Simulation summary

Compound, System, Functional, Remark, Result
P in place of one Ti atom 4.2 Å below the TiN(100) surface, -, r²SCAN+rVV10 on rescaled rev-vdW-DF2 geometries, the same calculation in rev-vdW-DF2 missed its lab check on pure metals, "energy change on replacing one titanium atom with phosphorus drawn from gaseous PH3 less 3/2 H2, the removed atom going to solid titanium 6.27 eV"
S in place of one Si atom 0.5 Å below the Si/Ti-terminated C54-TiSi2(131) surface, axes a < b < c, r²SCAN+rVV10 on rescaled rev-vdW-DF2 geometries, "the same calculation in rev-vdW-DF2 missed its lab check on pure metals; run without spin, though it may be magnetic", "energy to replace one silicon atom with sulfur, using gaseous H2S minus H2 as the source and solid silicon as the sink -0.82 eV; segregation energy E_seg with respect to the same type of site at a depth of 4.6 Å (negative if this site is favoured) -0.57 eV"
one substitutional indium atom on the molybdenum sublattice 4.6 Å below the hexagonal MoSi2(10-11) surface terminated by silicon, -, rev-vdW-DF2, this method missed its lab check on pure metals, "energy change on replacing one molybdenum atom with indium drawn from gaseous InH3 less 3/2 H2, the removed atom going to solid molybdenum 2.46 eV"
substitutional Mn atom in the topmost atomic layer of the stepped Ru(10-15) surface, -, rev-vdW-DF2, this method missed its lab check on pure metals, "substitution energy E_sub (references: gas-phase Mn atom, bulk solid Ru) -4.33 eV; segregation energy E_seg with respect to the same type of site at a depth of 3.9 Å (negative if this site is favoured) -0.43 eV"